Computed values

tetragonal Al2Ir (space group I4/mcm, No. 140), using the Al2Cu cell parameters
functional: PBE
magnetic moment: 0.1 μB per atom

ScCrO3 (space group R3c)
functional: PBE
magnetic moment: 0.6 μB per atom

trigonal ScVI6 (space group P-31m, No. 162)
functional: r2SCAN
magnetic moment: 0.2 μB per atom

rhombohedral SrNi2Mn2O8 (space group R-3, No. 148)
functional: PBE+U
magnetic moment: 0.0 μB per atom

hexagonal FeCo9 (space group P-6m2, No. 187), ε = +4.5% along [1-100], all other strain components zero
functional: PBEsol
magnetic moment: 1.7 μB per atom

hexagonal TiReTe4 (space group P-6m2, No. 187), at p = 0.5 GPa
functional: LDA
magnetic moment: 0.0 μB per atom

orthorhombic Ca2RuO4 (space group Cmce, No. 64), +1.5% uniaxial strain parallel to [010]
functional: LDA
magnetic moment: 0.1 μB per atom

NaLiNi2O4 (space group C2/m), -2% biaxial strain in the (001) plane
functional: PBE
magnetic moment: 0.2 μB per atom

monoclinic Li2MnF5 (space group C2/c, No. 15), -1% uniaxial strain parallel to [010]
functional: TPSS
remark: not the ground state
magnetic moment: 0.5 μB per atom

monoclinic In2Ti3VO9 (space group C2/m, No. 12)
functional: r2SCAN
magnetic moment: 0.1 μB per atom

orthorhombic IrCo3 (space group Cmmm, No. 65)
functional: LDA
magnetic moment: 1.0 μB per atom

rhombohedral Ni3Fe2S2 (space group R-3m, No. 166)
functional: PBEsol
magnetic moment: 1.1 μB per atom